Calculated properties

With band alignment (HSE06, as a correction to r2SCAN+rVV10), we obtain for the (101) surface of CsPrTeBr2 (space group Pnma) (against: GaAs) (remark: 4f levels left out) a conduction-band discontinuity with respect to GaAs (HSE06 hybrid functional, lowest-energy surface) of 0.95 eV, a hole barrier height Φ_h from GaAs (HSE06, most stable facet) of 0.30 eV and a lowest carrier injection barrier from GaAs calculated with the HSE06 hybrid functional of 0.30 eV.
Calculations on a (10-10)-oriented surface of 2H-YCuO2 (space group #194) (against: GaAs) with band alignment (HSE06, as a correction to r2SCAN+rVV10) yield a conduction-band discontinuity with respect to GaAs (HSE06 hybrid functional, lowest-energy surface) of 2.08 eV, a hole barrier height Φ_h from GaAs (HSE06, most stable facet) of 0.43 eV and a lowest carrier injection barrier from GaAs calculated with the HSE06 hybrid functional of 0.43 eV.